PBE predicts that ZrTiO4 in Cmmm has an average volume per atom of 11.9 A^3/atom. PBE gives GaAlAsSb in P3m1, trigonal (-1% uniaxial strain along [1-100]) an average Poisson strain of 0.262 %. WC predicts that chromium iron arsenide (CrFeAs2) in P-3m1, trigonal has a net magnetic moment μ of 0.63 μ_B/atom. PET-OMAD-S (machine-learned potential) gives intermetallic Ag9Pd5 in P3m1, trigonal a softest optical mode frequency at q = 0 (negative if unstable) of 18.31 cm^-1. PBE gives a two-dimensional crystal of Ga3TeSeS (+0.75% biaxial strain in its plane) an electron affinity of 3.78 eV. PBE predicts that Sn3Ge3As8 in R3, rhombohedral (-2% uniaxial strain along [0001]) has an average Poisson strain of 0.548 %. LDA gives manganese zinc telluride (MnZnTe2) in Cm, monoclinic (-0.75% biaxial strain in the (010) plane) a highest spin magnetic moment among all atomic sites of 4.564 Bohr magnetons. GW (G0W0@PBE) gives Al2AsSb in P3m1 (-2% biaxial strain in the (0001) plane) a calculated lowest direct bandgap of 1.009 eV. LDA predicts that Pb4Sn3Se7 in R-3m (R-3m order with 29% unlike pairs) has a ρ of 7.707 g/cm3, a mean nearest-neighbour distance of 2.979 Å, a unit cell dimension a of 4.228 Å and a c-axis length of 72.55 Å. r2SCAN predicts that TaNb3S8 in P2/m has an average volume per atom of 19.9 A^3/atom. PET-OMat-S (machine-learned potential) gives Pb5C3Ge2 in R3m (remark: without LO-TO splitting) a top zone-centre optical mode of 495 cm^-1. PBE gives intermetallic Ag4Bi in Ccce, orthorhombic (at 0.5 GPa) an average volume per atom of 21.9 A^3/atom. MACE-MPA-0+D3(BJ) (machine-learned potential) gives MgSiN2 in R-3m a total-energy difference E − E_Pna21 of 213.6 meV atom⁻¹. r2SCAN+rVV10 gives AsSbSeTe2 in R3m, rhombohedral a ΔHf of -0.12 eV/atom. PBE gives Mg2TiSiO6 in R3, rhombohedral a θD from the mean sound velocity of 785.7 K. HSE06@PBE predicts that In6AsPO8 in P23, cubic has a calculated lowest direct bandgap of 0.616 eV.